Simulation summary

With r²SCAN+rVV10, we obtain for monoclinic C10H16Cl5Cu3N4Se2 [No. 15] a nearest-neighbour H–C distance of 1.07 Å, a nearest-neighbour N–C distance of 1.35 Å, a nearest-neighbour C–Se distance of 1.88 Å and a nearest-neighbour Cu–Cl distance of 2.13 Å. Calculations on monoclinic C6H16N2O6P2Pb [No. 15] with r²SCAN+rVV10 yield a ratio of bulk to shear moduli (K/G) of 2.56, a longitudinal speed of sound of 3.75 km/s, a sound velocity vT (shear mode) of 1.90 km/s, a mean acoustic wave velocity of 2.13 km/s, a Debye characteristic temperature of 304 K and a minimum phonon thermal conductivity of 0.97 W/m-K. Calculations on tetragonal MnSnMoO6 [No. 102] with r²SCAN+U shifted to the HSE06 gap yield a RI (long-wavelength limit) of 2.51, a clamped-ion dielectric permittivity ε(∞) of 6.28, a refractive index n (λ = 589 nm) of 2.99, a long-wavelength birefringence of 0.022, a double refraction for 589 nm light of 0.108 and an absorption threshold for vertical transitions at α = 1 μm⁻¹ of 1.81 eV. Calculations on triclinic C18H32CuN2O16 [No. 2] with r²SCAN+rVV10 yield a site-projected magnetic moment of Cu of 0.72 Bohr magnetons. With DFT (r2SCAN), we obtain for Y2Sc3In4 [Pnma] a Vzz at the Y nucleus of 2.18 ×10²¹ V/m² and a η of the EFG at Y of 0.91. Calculations on monoclinic La2P3N7 [No. 15] with DFT (r2SCAN) yield a DOS effective mass md* of the conduction band of 2.4 mₑ, an effective DOS Nc (T = 300 K) of 9.1e+19 cm⁻³, an energy separation to the next conduction band of 0.00 eV, a mh of 2.4 mₑ, a density-of-states mass md* for holes of 2.9 mₑ and an effective valence band density of states (300 K) of 1.2e+20 cm⁻³. Calculations on rhombohedral Ag3Sc3TiSe8 [No. 166] with hybrid DFT (HSE06) yield a calculated band gap Eg of 1.16 eV. Calculations on triclinic LiBaHg2F8 [No. 2] with DFT (r2SCAN) yield a modulus of the Hg atomic spin moment with SO coupling of 0.16 Bohr magnetons and a total spin magnetization with SOC of 0.96 μB per formula unit.